At the PBEsol level, MgZnS2 (Cm) (-1.2% biaxial strain in the (001) plane) shows a ΔE vs. the undeformed cell of 2.530 meV per atom and an avg. in-plane stress (+ = tension) of -1.376 GPa.
According to PET-OMat-S (machine-learned potential), TiNbW₂Co₈ (No. 156) ((11-20) in-plane biaxial strain of +0.75%) has a ΔE vs. the undeformed cell of 1.644 meV per atom and an avg. in-plane stress (+ = tension) of 2.802 GPa.
At the PBE+D3(BJ) level, ordered MoSe₁.₅Te₀.₅ (No. 156) ((0001) in-plane biaxial strain of +1.2%) shows a ΔE vs. the undeformed cell of 3.512 meV per atom and an avg. in-plane stress (+ = tension) of 2.340 GPa.
At the PET-OMat-S (machine-learned potential) level, Ta2NbMoCo8 (P3m1) (+0.8% uniaxial strain along [0001]) shows a ΔE vs. the undeformed cell of 0.700 meV per atom and a uniaxial stress (+ tensile, − compressive) of 2.178 GPa.
According to rev-vdW-DF2, WO2F2 (Pmc21) (+1% biaxial strain in the (100) plane) has a ΔE vs. the undeformed cell of 1.612 meV per atom and an avg. in-plane stress (+ = tension) of 1.720 GPa.
At the PW91 level, Mg₂CdZnO₄ (No. 123) ((100) in-plane biaxial strain of -1.5%) shows a ΔE vs. the undeformed cell of 3.942 meV per atom and an avg. in-plane stress (+ = tension) of -4.031 GPa.
At the PET-OMat-S (machine-learned potential) level, cubic lanthanum aluminum oxide (No. 221) ((001) in-plane biaxial strain of +0.5%) shows a ΔE vs. the undeformed cell of 0.577 meV per atom and an avg. in-plane stress (+ = tension) of 1.691 GPa.
According to PET-MAD-S 1.6 (machine-learned potential), La2O3 (P-3m1) (+1.2% biaxial strain in the (10-10) plane) has a ΔE vs. the undeformed cell of 1.282 meV per atom and an avg. in-plane stress (+ = tension) of 1.106 GPa.
At the PET-OMAD-S (machine-learned potential) level, In₂AlP₂Sb (No. 44) ((100) in-plane biaxial strain of -0.75%) shows a ΔE vs. the undeformed cell of 0.966 meV per atom and an avg. in-plane stress (+ = tension) of -0.805 GPa.
According to r²SCAN, ordered Hf₀.₂₅Zr₀.₇₅O₂ (No. 25) ((010) in-plane biaxial strain of +1.5%) has a ΔE vs. the undeformed cell of 4.284 meV per atom and an avg. in-plane stress (+ = tension) of 3.888 GPa.
At the PET-OMAD-S (machine-learned potential) level, TlO₄Cl (No. 216) (biaxially strained by +3% in the (001) plane, cell otherwise fixed) shows a ΔE vs. the undeformed cell of 3.334 meV per atom and an avg. in-plane stress (+ = tension) of 0.844 GPa.
At the Stillinger-Weber (force field) level, HgZnSSe (No. 160) (under uniaxial strain of +1% in the [0001] direction) shows a ΔE vs. the undeformed cell of 0.667 meV per atom and a uniaxial stress (+ tensile, − compressive) of 0.891 GPa.